Calculated properties

Crystal; Symmetry; Case; Theory; Remark; Result
hydroxylated m-HfO₂(1̄11) with 2.3 terminal OH, 2.3 bridging OH and 2.3 H₂O per nm²; -; "surface Hf atom (bonded to 7 O; 2.0 Å below the adsorbate-free surface's top heavy atom) beside reacted HCl (split into Cl (on Hf) and H (on O)), adsorbed at a surface density of 0.76 × 10¹⁴ per cm²"; r2SCAN ΔSCF on r2SCAN+rVV10 geometries; "its lab check passed, but had no case like this; its calibration, in a metal, may not carry over; other products may be lower; less sure for a transition metal in a compound"; Hf 4f7/2 core ionization energy (relative to the vacuum level of the surface with no adsorbate, calibrated using one experimental peak) 21.11 eV
gaseous ZrPh(OMe)3; -; name: trimethoxo(phenyl)zirconium; G0W0@ωB97X-D3(BJ)//ωB97X-D3(BJ); not checked against measurements; "BE of occupied level 7 (levels counted from the highest, degeneracies grouped) 12.0 eV; BE of occupied level 8 (levels counted from the highest, degeneracies grouped) 13.0 eV; BE of occupied level 9 (levels counted from the highest, degeneracies grouped) 13.9 eV; BE of occupied level 10 (levels counted from the highest, degeneracies grouped) 14.3 eV; BE of occupied level 11 (levels counted from the highest, degeneracies grouped) 14.9 eV; BE of occupied level 12 (levels counted from the highest, degeneracies grouped) 15.1 eV"
near-interface Si dangling bond (back bonds: 2 Si, 1 O) in Al₂O₃ on Si(001); -; 0.6 Å into the Si from interface 2, the lower (001) face of Si against Al2O3, total charge 0, reaction: Si• + HF → Si-F + H; r2SCAN+rVV10; "one path at one site in one model; an end point may not be fully relaxed; not checked against measurements"; energy of the separated products relative to the separated reactants -0.28 eV
amorphous InGaZnO₄ cooled from the melt at 3 K/ps; -; "O atom (neighbours In at 2.03 Å (which has 5 O), In at 2.13 Å (5 O), In at 2.20 Å (6 O); 2.76 Å from the defect) at an O vacancy (charge +2; the missing O was bonded to 1 In and 1 Ga; nearest metals In at 2.3 Å, Zn at 2.9 Å, Ga at 3.1 Å, In at 3.2 Å and In at 3.3 Å)"; LAK on r2SCAN geometries; "such values missed their lab check; a learned potential made the glass; includes a lasting rearrangement of the glass"; "¹⁷O NMR quadrupolar coupling parameter C_Q 4.45 MHz; quadrupole asymmetry parameter η 0.64"
InP; -; Beᵢ defect, lowest-energy state along the hop path; HSE; "a rival form or path lies close; the same calculation in r2SCAN missed its lab check"; "V_rel (q = +2, EF = VBM) 11.4 Å³; relaxation volume for q = +2, EF at the CBM 39.7 Å³"
a-InZnO (In:Zn = 5:1); -; "In atom (with a share of the trapped electrons; neighbours O at 2.11, 2.11, 2.14 and 2.18 Å; nearest metal Zn at 2.91 Å; 4.38 Å from the defect) at interstitial H (charge -1; as a hydroxyl; nearest metals Zn at 2.5 Å, Zn at 2.7 Å, In at 2.8 Å, In at 2.8 Å and In at 2.9 Å)"; HSE06 ΔSCF on r2SCAN geometries; "not checked against measurements; a learned potential made the glass; it may ionize in a larger cell; metals trap two of the electrons, and in HSE06 such forms are almost never as stable as charge +1; without the cell's charged background, about 0.2 eV higher per unit of positive charge"; ΔEB(In 3d) with respect to the pristine-film In average -0.87 eV
Al₇N₈Sc; No. 8; Ir_Al defect, ordered alloy, Wyckoff position 2a, coordinated by 4 N at an average distance of 1.91 Å, chemical potentials referenced to the elemental phases; rev-vdW-DF2 with HSE06 band edges; not checked against measurements; "formation energy with the Fermi level at midgap 6.85 eV; lowest-formation-energy charge state at midgap 0.00 e"
Si–Si bond breaking by HF attack on SiF₃-SiH₂SiH₃ in water (cluster model for Si); -; 3 additional explicit water molecules, 1 M etchant, associative mechanism; B3LYP-D4/C-PCM; "this method missed its lab check; B3LYP-D4 and ωB97M-V disagree, so the saddle may be misplaced"; free energy rise between the two structures that determine the ωB97M-V barrier (25 °C) 125.0 kJ mol⁻¹
CdTe; F-43m; N on Te's site at the Cd core of the 30° Shockley partial, Burgers vector 1/6⟨112⟩, line along ⟨110⟩, glide plane (111), core structure: glide set, unreconstructed, one defect per 18.5 Å of line; r²SCAN; -; "N nearest-neighbour distance at the dislocation core (q = -1) 2.12 angstrom; q_Löwdin(N) at the dislocation core, defect charge q = -1 -1.54 e; separation between the most favourable binding site and the centre of the dislocation core in charge state -1 2.9 angstrom; excess Voronoi cell volume in the defect-free core at its preferred segregation site (charge state -1) -1.3 %"
N on O's site with added H near the interface of amorphous Al2O3 on amorphous InGaZn4O7; -; 0.3 Å into the amorphous Al2O3 from interface 1; TASK; "one site in one model; a metastable level in HSE06; the glass itself may hold the carrier; includes a wider rearrangement of the stack; the same calculation in HSE06 missed its lab check"; (+3/+2) charge transition level above the a-InGaZn₄O₇ VBM 0.08 eV
shorted FeCAP made of (001)-oriented Pca21 HfO₂ and Mo(110) electrodes; -; 8 cation planes thick, bcc Mo strained to fit the film, abrupt single-domain model, polarization counted from cubic fluorite, with 1/2 O removed for each outermost cation at its top interface; RPBE on r2SCAN+rVV10 geometries; "not checked against measurements; such voltages were far off in lab checks, mostly with the wrong sign"; built-in bias from the top-minus-bottom electron barrier difference at zero electric displacement -0.73 V
ZnSnO₃ (amorphous); -; reaction Sn-O + NH3 → Sn-NH2 + H-O of one molecule with one Sn-O bond, at a representative 2.04 Å Sn–O bond, with the attacked Sn coordinated by 6 O, and the leaving O by 2 Sn and 1 Zn at 127° and 128° to that bond; rev-vdW-DF2 on r2SCAN+rVV10 geometries; "barely checked against measurements; a learned potential made the glass; other bonds change too; probably about 0.2 eV too low, to judge by coupled cluster on molecules; the search is unsure in glasses with a metal; includes a lasting rearrangement of the glass; a higher saddle may lie on the way"; ETS (vs. free gas + empty glass) 2.64 eV
cubic BN (F-43m) with a 6.25% C fraction on the N sublattice (5.3×10²¹ cm⁻³); -; periodic dopants in charge state q = 0, undoped lattice parameters from r2SCAN, w/o SOC; LAK on r2SCAN geometries; "not checked against measurements; the Fermi level is uncertain"; "depth of the Fermi level below the VBM 0.388 eV; EC − EF 5.562 eV"
α-NbO₂; No. 88; Feᵢ defect; DD-RSH-CAM; this charge state isn't settled; "shortest Fe–O bond length, q = +6 1.94 angstrom; shortest Fe–O bond length, q = +4 1.96 angstrom; shortest Fe–O bond length, q = 0 1.91 angstrom"
a-InGaO (In:Ga = 1:2); -; In atom (bonded to 5 O at 2.04 to 2.26 Å), pristine structure from quench run 3; LAK on r2SCAN geometries; "such values missed their lab check, which had only other elements; a learned potential made the glass"; nuclear quadrupole interaction constant C_Q(¹¹⁵In) -168 MHz
a-InZnO (In:Zn = 1:5); -; "Zn atom (bonded to 4 O; 3.43 Å from the defect) at an O vacancy holding two H (charge +2; as one H on metal and a hydroxyl; the missing O was bonded to 4 Zn; nearest metals Zn at 1.7 Å, Zn at 2.0 Å, Zn at 2.2 Å, Zn at 2.6 Å and In at 3.1 Å)"; r²SCAN; "not checked against measurements; a learned potential made the glass; includes a lasting rearrangement of the glass; without the cell's charged background, about 0.2 eV higher per unit of positive charge; with the core hole its sign may differ"; "initial-state ΔBE(Zn 1s) vs. the Zn mean in the defect-free film 0.18 eV; Zn 1s binding energy shift in the initial-state approximation, relative to the same atom without the defect -0.15 eV"